First-principles data

Task: estimate the PBEsol on r²SCAN geometries result for Ir solute in vanadium(III) nitride (P6̄m2, No. 187) (chemical potentials bounded by the elemental phases or spontaneous vacancy formation, competing compounds not considered) (remark: not checked against measurements; this route is in doubt).
Answer: Q_int (equilibrium, V-rich, from the most stable site) 9.47 eV and Q_int (equilibrium, N-rich, from the most stable site) 12.22 eV

Task: estimate the RPBE//rev-vdW-DF2 result for IrF₆ on O/Ir(211) at an O precoverage of 7.3 atoms/nm² (surface cell area 1.09 nm²) (remark: the same calculation in rev-vdW-DF2 missed its lab check on clean surfaces; the layer rearranges into a higher form than its reference, and a lower one may exist).
Answer: E_ads (negative if bound) 0.03 eV

Task: estimate the r²SCAN+rVV10 result for Fe adatom on free-standing 1H-MoSe₂ monolayer with a MoSe_3 vacancy cut from the upper face, one Mo removed with three of its Se neighbours (deposited from above, final relaxed position).
Answer: q_Bader(Fe) 0.59 e, Hirshfeld atomic spin moment, Fe 2.71 μB, total magnetic moment 2 μB, shortest Fe-Se distance 2.39 Å and shortest Fe-Mo distance 2.59 Å

Task: estimate the PBEsol on HSE06 geometries result for a vanadium-on-Hf substitution in hafnon (hafnium(IV) silicate) (charge -1, spin 1, about Cs symmetry, nucleus: Si with 4 O at 1.62 to 1.63 Å, 2.85 Å from the atom with the most spin).
Answer: Voronoi spin population of the atom 0.000 electrons

Task: estimate the optB88-vdW on rev-vdW-DF2 geometries result for an ordered monolayer of the alkyne C10H18 (R-C≡CH → RCC* + ½ H2, R = octyl) on unmodified rhodium (111) (remark: not checked against measurements; a small difference, which magnifies errors).
Answer: grafting energy per additional molecule between grafting densities of 4.02 and 4.60 nm⁻² (negative = favourable) -2.7 eV and grafting energy per additional molecule between grafting densities of 4.60 and 5.36 nm⁻² (negative = favourable) -2.3 eV

Task: estimate the r²SCAN+rVV10 with HSE06 band edges result for Al on Cd's site in Mg3CdTe4 (P-43m) (an ordered alloy, with the pure elements as reservoirs) (remark: not checked against measurements).
Answer: ΔHf (EF = E_VBM + Eg/2) 0.12 eV and ground-state defect charge for EF − EV = Eg/2 1 e

Task: estimate the harmonic transition-state theory on RPBE//rev-vdW-DF2 result for the reaction AlH(acac)* → AlH* + acac* on Pt(111) (acac: acetylacetonate) (remark: a pose with a barely broken bond is lower; DFT didn't follow the whole path).
Answer: base-10 logarithm of the forward reaction rate constant in s⁻¹ at 200 °C 0.7, base-10 logarithm of the forward reaction rate constant in s⁻¹ at 300 °C 3.1 and base-10 logarithm of the forward reaction rate constant in s⁻¹ at 400 °C 4.8

Q: What does r²SCAN+rVV10 give for a regular Ga-O bond near the interface of SiO2 on the polar faces of GaN (0.0 Å into the GaN from interface 1, the Ga face, (0001), of GaN against SiO2, total charge 0, reaction: Ga-O + H2O → Ga-OH + H-O) (remark: one path at one site in one model; the end is hardly a minimum; not checked against measurements)?
A: The final-state energy, EFS, with the bare neutral site and H₂O in the gas phase as the energy zero is -1.58 eV.

Task: estimate the PBEsol on r²SCAN geometries result for Ir diffusion via vacancies in trimolybdenum silicide (Pm3̄n, No. 223) (Mo-site substitutional–vacancy pair, vacancy also on the Mo site) (remark: not checked against measurements; an upper bound; activation energies built on it missed their lab check).
Answer: migration energy along [010] 2.99 eV, upper bound on the 3D migration barrier 3.07 eV and energy of the highest solute–vacancy exchange transition state above the lowest-energy solute–vacancy pair 2.15 eV

Task: estimate the r²SCAN result for an In atom (bonded to 5 O; 2.52 Å from the defect) at interstitial H (charge -1; as a hydroxyl; nearest metals In at 2.5 Å, In at 2.5 Å, In at 2.8 Å, In at 3.0 Å and In at 3.3 Å) in In-Ga-O in the amorphous phase (In:Ga at. ratio 3:1) (remark: not checked against measurements; a learned potential made the glass; it may ionize in a larger cell; metals trap two of the electrons, and in HSE06 such forms are almost never as stable as charge +1; includes a lasting rearrangement of the glass; without the cell's charged background, about 0.2 eV higher per unit of positive charge; with the core hole its sign may differ).
Answer: initial-state In 1s binding energy relative to the average for indium in the defect-free film 0.15 eV and defect-induced initial-state shift in the In 1s binding energy of the same atom -0.11 eV

Task: estimate the ωB97M-V//ωB97X-D3(BJ) result for the gas-phase dissociation Mg(EtCp)(NH2) → Mg(NH2) + EtCp (remark: not checked against measurements).
Answer: bond dissociation energy D_0 3.55 eV

Q: What does rev-vdW-DF2 give for Ru(cod)(CO)3 adsorbed on Ru(0001) precovered with 7.5 NH per nm² (1.59 nm² cell, cod: 1,5-cyclooctadiene) (remark: it may split as it lands; the layer has a lower arrangement that the search missed)?
A: The shortest Ru_ads–Ru_surf distance is 2.75 Å, the smallest bond length between C of the adsorbate and Ru of the surface is 2.04 Å, the smallest bond length between O of the adsorbate and Ru of the surface is 2.21 Å, the r_max(Ru–C), adsorbate-internal bonds is 2.52 Å, the r_max(C–C), adsorbate-internal bonds is 1.54 Å and the r_max(C–O), adsorbate-internal bonds is 1.25 Å.

Task: estimate the harmonic transition-state theory on r²SCAN+rVV10//rev-vdW-DF2 result for hydrogen transfer from SiH₃N(CH₃)₂* to the Sc/Si-terminated ScSi(010) surface (c < a < b axis convention) to give SiH₂N(CH₃)₂* and H* (remark: the same calculation in rev-vdW-DF2 missed its lab check on barriers; no saddle, as the path falls straight to the products).
Answer: base-10 logarithm of the forward reaction rate constant in s⁻¹ at 200 °C 11.6, base-10 logarithm of the forward reaction rate constant in s⁻¹ at 300 °C 11.8, base-10 logarithm of the forward reaction rate constant in s⁻¹ at 400 °C 12.0, log10 of the reverse rate constant in s⁻¹ at 300 °C, per site at unit coverages 9.6 and log10 of the reactive sticking probability at 300 °C 0.0

Task: estimate the r²SCAN+rVV10 result for an individual Cl atom on an uncovered TiC(100) substrate (remark: not checked against measurements).
Answer: adatom adsorption energy, E_ads = E(slab+atom) − E(slab) − E(atom) -2.716 eV

Q: What does PBEsol on rescaled r²SCAN geometries give for C trapped at a vacancy of Ru in RuTi (Pm-3m) (C next to 1 Ru and 4 Ti) (remark: not checked against measurements)?
A: The ZPE-uncorrected E_bind(C_i–vacancy) with attraction taken as positive is 1.00 eV and the Eb(C–vacancy) for interstitial C (positive = bound, incl. r²SCAN ZPE) is 1.01 eV.

Task: estimate the PBEsol ΔSCF on r²SCAN+rVV10 geometries result for a surface S atom (bonded to 2 H; donating an H bond to S; 1.9 Å above the adsorbate-free surface's top heavy atom) beside reacted HCl (split into Cl (on Zn) and H (on S)) on cubic (zinc-blende) ZnS(110) with a 1:1 H₂S:top-layer Zn ratio, one third of the H₂S split to SH + H (θ = 0.82 nm⁻²) (remark: its lab check passed, but had no case like this; the surface is metastable, as it has a lower form; other products may be lower).
Answer: BE(S 2p3/2) relative to E_vac of the surface prior to adsorption (single-line experimental calibration) 167.91 eV and binding energy offset of the sulfur 2p3/2 photoemission peak from the substrate's own peak 1.43 eV

Q: What does LDA give for the antipolar Pbca phase of HfO₂ with uncompensated oxygen vacancies at 1.56% of the oxygen sites (coherent with the polar phase's (001) plane at 0% biaxial strain, in its own energetically preferred orientation, Hf₃₂O₆₃ simulation cell) (remark: not checked against measurements)?
A: The min(apc, bpc, cpc) is 4.951 Å, the intermediate edge length of the pseudocubic cell is 4.976 Å and the longest edge of the pseudocubic cell is 5.181 Å.

Task: estimate the rev-vdW-DF2 result for F migration toward the Co/Si-terminated (110) face of CoSi₂ from just beneath it (adsorbate density 9.9 F nm⁻² (8/cell), subsurface-to-surface path of the weakest-bound atom between its lowest-energy sites, initial depth up to 2.15 Å, remaining adsorbates on the surface) (remark: not checked against measurements; the shallow and deep sites lie at nearly one depth; the layer reconstructs the surface, and other reconstructions may be lower; the saddle leads to a state with another adatom moved; not the effective barrier, as the route passes a lower minimum that would trap the atom).
Answer: energy of the saddle point relative to the starting site, without zero-point energy 0.19 eV

Q: What does HSE06 ΔSCF on r²SCAN+rVV10 geometries give for a C atom (bonded to H, O and 2 C) of intact adsorbed GaMe2(OiPr) on (101) surface of α-cristobalite SiO₂ with a single-silanol density of 4.9 nm⁻² (θ = 0.61 nm⁻²) (remark: not checked against measurements)?
A: The core-level C 1s binding-energy shift (relative to C bonded to H, O and 2 C in gaseous GaMe2(OiPr)) is 0.23 eV.

Task: estimate the HSE06 result for a Ga vacancy with added 3 H near the interface of amorphous Al2O3 on amorphous InGaZnO4 (2.2 Å into the amorphous InGaZnO4 from interface 1) (remark: one site in one model; this method missed its lab check).
Answer: isotropic hyperfine coupling constant A_iso of the 17O nucleus with the most spin density, charge state +1 -68.1 MHz

Q: What does RPBE ΔSCF on r²SCAN+rVV10 geometries give for a W atom (bonded to 5 Cl, and to N of the surface) of intact adsorbed WCl5 on clean TiN(100) (θ = 0.86 nm⁻²) (remark: its lab check passed, but had no case like this; its calibration, in a metal, may not carry over; about the mean of a spin-split line; less sure for a transition metal in a compound)?
A: The W 4f7/2 binding energy (referenced to the Fermi level, calibrated to one measured line) is 32.11 eV.

Task: estimate the r²SCAN on HSE06 geometries result for a Tc atom occupying a Ga lattice site in wurtzite gallium nitride (P6_3mc, No. 186) (charge state +2, S = 1, approximately C_3v symmetry).
Answer: combined contribution of all gallium atoms to the net spin magnetisation 0.17 electrons, combined contribution of all nitrogen atoms to the net spin magnetisation 0.44 electrons and combined contribution of all technetium atoms to the net spin magnetisation 1.39 electrons

Task: estimate the r²SCAN ΔSCF on r²SCAN+rVV10 geometries result for a Hf atom (bonded to 4 I, and to O of the surface) of intact adsorbed HfI4 on amorphous Si₂N₂O surface bearing 1.7 NH₂, 3.4 OH and 3.4 NH nm⁻² (θ = 0.85 nm⁻²) (remark: not checked against measurements; one small patch, and a learned potential made the glass; the surface is metastable, as it has a lower form; a bond of the surface opens; less sure for a transition metal in a compound).
Answer: Hf 4f7/2 chemical shift referenced to the hafnium atom bonded to 4 I in the free HfI₄ molecule -2.21 eV, initial-state part of BE(Hf 4f7/2) − BE(4f7/2 of Hf bonded to 4 I in HfI₄ gas) -1.48 eV and Hf 4f7/2 core-level shift minus its initial-state part, relative to Hf bonded to 4 I in gas-phase HfI₄ -0.73 eV

Q: What does rev-vdW-DF2 on r²SCAN+rVV10 geometries give for the reaction Si-O + HF → Si-F + H-O of one molecule with one Si-O bond in amorphous Na2Si2O5 (at one 1.64 Å bond picked as typical, with the attacked Si bonded to 4 O, and the leaving O to 2 Si at an angle of 130° to the bond) (remark: barely checked against measurements; a learned potential made the glass; other bonds change too; probably about 0.2 eV too low, to judge by coupled cluster on molecules; the search is unsure in glasses with a metal; the highest of 2 saddles)?
A: The transition state energy ETS (referenced to the free gas and pristine glass) is 0.84 eV.